First-principles data

## CePb₂LiSe₄ (No. 10)
r2SCAN+rVV10 results
average Li Bader charge: 0.91 e
average Pb Bader charge: 0.96 e
average Ce Bader charge: 1.77 e
average Se Bader charge: -1.15 e

## Ni$_{2}$Pd$_{9}$Cu (P4/mmm, tetragonal)
r2SCAN meta-GGA results
average Ni Bader charge: 0.43 e
average Pd Bader charge: -0.13 e
average Cu Bader charge: 0.30 e

## Sc$_{4}$FeRh$_{3}$ (I4/mmm, tetragonal)
r2SCAN meta-GGA results
average Sc Bader charge: 1.53 e
average Fe Bader charge: -0.93 e
average Rh Bader charge: -1.72 e

## La$_{5}$V$_{3}$O$_{7}$S$_{6}$ (Pmmn, orthorhombic)
r2SCAN meta-GGA results
average La Bader charge: 2.09 e
average V Bader charge: 1.83 e
average O Bader charge: -1.27 e
average S Bader charge: -1.17 e

## C$_{12}$H$_{15}$ClFN (P2$_{1}$, monoclinic)
r2SCAN+rVV10 results
average C Bader charge: 0.07 e
average H Bader charge: 0.11 e

## RhCs₂Cl₆ (No. 225)
r2SCAN+rVV10 results
average Cs Bader charge: 0.87 e
average Rh Bader charge: 1.18 e
average Cl Bader charge: -0.49 e

## YPd$_{3}$Al$_{9}$ (R32, rhombohedral)
r2SCAN meta-GGA results
average Pd Bader charge: -4.07 e

## CaNiN (P42/mmc)
r2SCAN meta-GGA results
average Ca Bader charge: 1.44 e
average Ni Bader charge: 0.10 e
average N Bader charge: -1.54 e

## Y$_{5}$Ru (P4/mmm, tetragonal)
r2SCAN meta-GGA results
average Y Bader charge: 0.47 e

## Ca$_{2}$LaSc (P4mm, tetragonal)
r2SCAN meta-GGA results
average Sc Bader charge: -1.24 e

## RbCe2S4 (Pnma)
r2SCAN+rVV10 results
average Rb Bader charge: 0.81 e
average Ce Bader charge: 1.97 e
average S Bader charge: -1.19 e

## Na$_{3}$CoO$_{2}$ (P4$_{2}$/mnm, tetragonal)
r2SCAN meta-GGA results
average Na Bader charge: 0.84 e
average Co Bader charge: 0.25 e
average O Bader charge: -1.39 e

## Tl3Y3USe8 (R-3m)
r2SCAN+rVV10 results
average Tl Bader charge: 0.59 e
average Y Bader charge: 1.95 e
average U Bader charge: 1.98 e
average Se Bader charge: -1.20 e

## Sc4C (P-3m1)
r2SCAN meta-GGA results
average Sc Bader charge: 0.58 e

## Y$_{5}$ScAl$_{3}$ (P-62m, hexagonal)
r2SCAN meta-GGA results
average Y Bader charge: 1.20 e
average Sc Bader charge: 0.89 e
average Al Bader charge: -2.30 e

## KAuNpS$_{3}$ (Cmcm, orthorhombic)
r2SCAN+rVV10 results
average K Bader charge: 0.83 e
average Au Bader charge: -0.02 e
average Np Bader charge: 2.00 e
average S Bader charge: -0.94 e

## Rb2RuCl6 (Fm-3m)
r2SCAN+rVV10 results
average Rb Bader charge: 0.88 e
average Ru Bader charge: 1.42 e
average Cl Bader charge: -0.53 e

## Nb$_{2}$Mn$_{3}$Ru (C2, monoclinic)
r2SCAN meta-GGA results
average Nb Bader charge: 0.81 e
average Mn Bader charge: -0.07 e
average Ru Bader charge: -1.41 e

## LuNpON (Pmma, orthorhombic)
r2SCAN meta-GGA results
average Lu Bader charge: 1.92 e
average Np Bader charge: 1.43 e
average O Bader charge: -1.46 e
average N Bader charge: -1.88 e

## SrZnPu$_{2}$N$_{4}$ (Cmcm, orthorhombic)
r2SCAN meta-GGA results
average Sr Bader charge: 1.50 e
average Zn Bader charge: 0.92 e
average Pu Bader charge: 2.00 e
average N Bader charge: -1.60 e

## rock-salt NpN
r2SCAN meta-GGA results
average Np Bader charge: 1.74 e
average N Bader charge: -1.74 e

## NiPd4Pt (C2/m)
r2SCAN meta-GGA results
average Ni Bader charge: 0.50 e
average Pd Bader charge: -0.04 e
average Pt Bader charge: -0.32 e

## CaCrPa$_{2}$O$_{8}$ (Cmmm, orthorhombic)
r2SCAN meta-GGA results
average Ca Bader charge: 1.62 e
average Cr Bader charge: 2.12 e
average Pa Bader charge: 2.97 e
average O Bader charge: -1.21 e

## MgTi4SnC2 (P-6m2)
r2SCAN meta-GGA results
average C Bader charge: -2.28 e

## La$_{7}$AgMn$_{8}$O$_{23}$ (Pm, monoclinic)
r2SCAN+U results
average Ag Bader charge: 0.64 e
average La Bader charge: 2.15 e
average Mn Bader charge: 1.77 e
average O Bader charge: -1.30 e

## MgZrTi (P4/nmm, tetragonal)
r2SCAN meta-GGA results
average Ti Bader charge: 0.20 e

## FeCr2S4 (C2/m)
r2SCAN meta-GGA results
average Fe Bader charge: 1.15 e
average Cr Bader charge: 1.39 e
average S Bader charge: -0.98 e

## CaMg14Sn (Amm2)
r2SCAN meta-GGA results
average Mg Bader charge: 0.14 e

## Ni$_{2}$Pd$_{3}$Zn (Cmmm, orthorhombic)
r2SCAN meta-GGA results
average Ni Bader charge: 0.30 e
average Pd Bader charge: -0.37 e
average Zn Bader charge: 0.50 e

## Zr2Ti2In (I4/mmm)
r2SCAN meta-GGA results
average Ti Bader charge: 0.19 e

## IrMoSe$_{4}$ (P1, triclinic)
r2SCAN+rVV10 results
average Ir Bader charge: 0.16 e
average Mo Bader charge: 1.20 e
average Se Bader charge: -0.34 e

## FeVSe$_{3}$ (P2$_{1}$, monoclinic)
r2SCAN+rVV10 results
average Fe Bader charge: 0.94 e
average V Bader charge: 1.39 e
average Se Bader charge: -0.78 e